First-principles data

Within r2SCAN, Ir2Si (iridium silicide) [Fm-3m, #225] is found to have a length of lattice vector a of 5.610 angstrom.